{"compound": "W", "space_group": "Im-3m, cubic", "system": "interstitial P (P_i) diffusion", "method": "r2SCAN + harmonic transition-state theory", "remark": "not checked against measurements; the barrier differs much at the rougher settings that chose the path; most of the impurity would be trapped at vacancies, so a measured diffusivity would be lower", "log10 of the diffusivity in m²/s (100 °C)": -12.6, "log10 of the diffusivity in m²/s (400 °C)": -10.3, "log10 of the diffusivity in m²/s (800 °C)": -9.2, "activation energy of diffusion (Arrhenius slope at 400 °C) [eV]": 0.39, "log10 of the diffusion prefactor D0 in m²/s (400 °C)": -7.3}
{"compound": "H-covered Si(110)", "system": "reaction Si3H8(g) + H* → SiH3* + Si2H6(g) (exchange with a surface group; the molecule's Si atom gives one of its own H atoms to the leaving group, and takes the surface's) at a surface Si atom, 1.25 nm² cell", "method": "transition-state theory on r2SCAN+rVV10", "remark": "not checked against measurements", "log10 of the rate constant of crossing the barrier in s⁻¹ (from the adsorbed state, 800 °C)": 3.9}
{"compound": "O-site N dopant in a-InGaZnO4", "system": "average of 3 sites where the defect anion has 3 In and 1 Zn neighbors, Fermi level at the CBM, relative to ½N2 and ½O2", "method": "HSE06 hybrid DFT", "remark": "a learned potential made the glass; not checked against measurements, and a related check on crystals missed; a single hole may be bound too weakly", "formation energy (charge 0) [eV]": 4.86}
{"compound": "the gas-phase ion-pair formation e⁻ + MoOS2 → MoOS⁺ + S⁻ + e⁻", "method": "ωB97M-V//ωB97X-D3(BJ)", "remark": "not checked against measurements", "thermochemical threshold energy at 0 K [eV]": 10.18}
{"compound": "hydroxylated (-111) surface of monoclinic ZrO2, with 4.5 bridging OH groups per nm²", "system": "reaction Ru(tmm)(CO)3 → Ru(tmm)(CO)2* + CO (Ru(tmm)(CO)3 = tricarbonyl(trimethylenemethane)ruthenium) at a full inhibitor layer of bis(dimethylamino)dimethylsilane (bound by SiMe2(NMe2)2 + H* → SiC4H12N* + C2H7N; 2.3 per nm²), less one molecule per cell,, cell footprint 1.33 nm²", "method": "HSE06-D3(BJ)//r2SCAN+rVV10", "remark": "not checked against measurements; an unconfirmed saddle", "transition-state energy (relative to the separated reactants) [eV]": 0.57, "activation barrier (from the adsorbed state) [eV]": 1.61, "shift of the transition-state energy by the inhibitor (inhibited less uninhibited surface, each at its best site) [eV]": -0.15}
{"compound": "alpha-quartz SiO2", "system": "oxygen divacancy (V_O–V_O), charge 0, atom: O with 2 Si at 1.61 Å, 5.3 Å from the defect", "method": "r2SCAN meta-GGA", "remark": "the vacancy's electrons may be shared out unevenly", "Bader charge of O (ground state) [e]": -1.62, "change in the Bader charge of O (from the perfect crystal) [e]": 0.00}
{"compound": "Mo(HF)NF4 adsorbed on the Mo/N-terminated (001) surface of β-Mo2N", "method": "rev-vdW-DF2", "remark": "some starts fell apart, so it may be short-lived", "shortest bond from adsorbate Mo to surface Mo [Å]": 2.53, "shortest bond from adsorbate F to surface Mo [Å]": 2.13, "shortest bond from adsorbate N to surface Mo [Å]": 2.02, "longest Mo-F bond length within the adsorbate [Å]": 2.33, "F-H bond length within the adsorbate [Å]": 0.96, "Mo-N bond length within the adsorbate [Å]": 2.02}
{"compound": "beta1-NiZn", "space_group": "P4/mmm, tetragonal", "method": "TASK", "remark": "not checked against measurements", "product ρλ of resistivity and mean free path (constant mean free path, along a) [×10⁻¹⁶ Ω m²]": 13.4, "product ρλ of resistivity and mean free path (constant mean free path, along c) [×10⁻¹⁶ Ω m²]": 6.30, "product ρλ of resistivity and mean free path (constant mean free path, averaged over directions) [×10⁻¹⁶ Ω m²]": 9.76}